DFT results

tetragonal SnZnPF [P4/mmm, tetragonal]
functional: DFT (PBE)
V/N: 19.6 Å3/atom

tetragonal NaLaTi$_{2}$O$_{6}$ [P4/mmm, tetragonal], uniaxial [010] strain of +1.2%
functional: DFT (PBEsol)
average Poisson strain: -0.312 %